DFT results

Calculations on Ho5Tc2O12 in C2/m with DFT-r2SCAN yield a mean atomic volume of 12.8 A^3/atom.
Calculations on NaLi3Th2Se6 in C2/m with DFT-r2SCAN yield a mean atomic volume of 24.9 A^3/atom.
With DFT-r2SCAN, we obtain for Ba2Pd4InAs3 in P-4m2 a mean atomic volume of 21.8 A^3/atom.
With r2SCAN+rVV10, we obtain for Y6As2Te3S in C2/m a mean atomic volume of 26.0 A^3/atom.
Calculations on MgHf2O5 in Cmcm with DFT-r2SCAN yield a mean atomic volume of 13.2 A^3/atom.
With DFT-r2SCAN, we obtain for AuAsO4 in I-4 a mean atomic volume of 13.6 A^3/atom.
Calculations on Zr3Rh2Au3 in P-62m with DFT-r2SCAN yield a mean atomic volume of 18.4 A^3/atom.
With DFT-r2SCAN, we obtain for Bi2CdPtO6 in R3 a mean atomic volume of 13.9 A^3/atom.
Calculations on Ba2BiCu4O8 in Cmmm with r2SCAN+U yield a mean atomic volume of 13.9 A^3/atom.
Calculations on AuInS2 in Pccm with r2SCAN+rVV10 yield a mean atomic volume of 23.8 A^3/atom.
Calculations on C18H15Cl3N2Zn in P-1 with r2SCAN+rVV10 yield a mean atomic volume of 10.6 A^3/atom.
Calculations on Ca3PbTi4O12 in Pm with DFT-r2SCAN yield a mean atomic volume of 11.5 A^3/atom.
Calculations on Ca2PdGa3Al4 in P-4m2 with DFT-r2SCAN yield a mean atomic volume of 19.4 A^3/atom.
Calculations on Rb2EuBr5 in Pnma with r2SCAN+rVV10 yield a mean atomic volume of 33.2 A^3/atom.
Calculations on La4Sb2N2Se in C2/m with r2SCAN+rVV10 yield a mean atomic volume of 29.1 A^3/atom.
With r2SCAN+rVV10, we obtain for Ba2Pd4PtBi3 in P-4m2 a mean atomic volume of 24.6 A^3/atom.
Calculations on La3Pd3Te4 in I-43d with r2SCAN+rVV10 yield a mean atomic volume of 25.3 A^3/atom.
With DFT-r2SCAN, we obtain for PtCu2 in C2/m a mean atomic volume of 12.9 A^3/atom.
With r2SCAN+rVV10, we obtain for In3ZrF7 in P1 a mean atomic volume of 17.5 A^3/atom.
Calculations on Bi25TiO39 in P1 with r2SCAN+U yield a mean atomic volume of 16.6 A^3/atom.
Calculations on CsNa2TiBr6 in P1 with r2SCAN+U+rVV10 yield a mean atomic volume of 31.6 A^3/atom.
With r2SCAN+rVV10, we obtain for Pa3Sb4 in I-43d a mean atomic volume of 27.4 A^3/atom.
With r2SCAN+rVV10, we obtain for Tl3Bi3USe8 in R-3m a mean atomic volume of 31.1 A^3/atom.
Calculations on Zn2(SO3)(SO4) in P-1 with DFT-r2SCAN yield a mean atomic volume of 12.4 A^3/atom.